Calculated properties

| compound | space group | theory | calculated band gap [eV] |
|---|---|---|---|
| trigonal TiV2Si2C5 | P3m1 | HSE06 | 0.00 |
| cubic Ba2SnPbO6 | Fm-3m | sX-LDA | 1.31 |